Calculated properties

LAK on r²SCAN geometries run on a-InZnO (In:Zn = 1:2), Zn atom (neighbours O at 2.00, 2.03, 2.13, 2.18 and 2.23 Å; nearest metal Zn at 2.59 Å; 1.83 Å from the defect) at an O vacancy with one H 2.7 Å away (charge 0; as H on metal; the missing O was bonded to 1 In and 3 Zn; the metals nearest to the vacant site are Zn at 1.8 Å, Zn at 1.9 Å, Zn at 1.9 Å, In at 2.6 Å and In at 2.9 Å) (remark: not checked against measurements; a learned potential made the glass; it may ionize in a larger cell; the isotropic part lacks core polarization; this form is never the stable one in HSE06) finished: ⁶⁷Zn Fermi contact coupling constant = 20.7 MHz, ⁶⁷Zn hyperfine tensor eigenvalue closest to zero = 15.4 MHz, intermediate-magnitude principal component of the zinc-67 hyperfine interaction = 18.9 MHz, ⁶⁷Zn HFC tensor principal value of greatest magnitude = 27.9 MHz
r2SCAN run on a-GaZnO (Ga:Zn = 1:2), Zn atom (neighbours O at 1.93, 2.06, 2.09 and 2.14 Å; nearest metal Zn at 2.76 Å; 2.09 Å from the defect) at an O vacancy holding one H (charge 0; as H on metal; the missing O was bonded to 2 Ga and 1 Zn; nearest metals Ga at 1.7 Å, Ga at 2.0 Å, Zn at 2.1 Å, Zn at 2.5 Å and Zn at 3.4 Å) (remark: not checked against measurements; a learned potential made the glass; the isotropic part lacks core polarization; this form is never the stable one in HSE06) finished: ⁶⁷Zn Fermi contact coupling constant = 104 MHz, ⁶⁷Zn hyperfine tensor eigenvalue closest to zero = 95.0 MHz, intermediate-magnitude principal component of the zinc-67 hyperfine interaction = 99.0 MHz, ⁶⁷Zn HFC tensor principal value of greatest magnitude = 118 MHz
r2SCAN run on a-In–Ga–Zn–O with cation ratio In:Ga:Zn = 3:1:1, Zn atom (neighbours O at 1.93, 2.06, 2.07 and 2.08 Å; nearest metal In at 3.06 Å; 3.12 Å from the defect) at an O vacancy holding one H (charge 0; as H on metal; the missing O was bonded to 2 In and 2 Zn; nearest metals Zn at 1.9 Å, In at 2.3 Å, In at 2.3 Å, Zn at 2.5 Å and Zn at 3.1 Å) (remark: not checked against measurements; a learned potential made the glass; it may ionize in a larger cell; the isotropic part lacks core polarization; this form is never the stable one in HSE06) finished: ⁶⁷Zn Fermi contact coupling constant = 83.6 MHz, ⁶⁷Zn hyperfine tensor eigenvalue closest to zero = 79.7 MHz, intermediate-magnitude principal component of the zinc-67 hyperfine interaction = 81.3 MHz, ⁶⁷Zn HFC tensor principal value of greatest magnitude = 89.8 MHz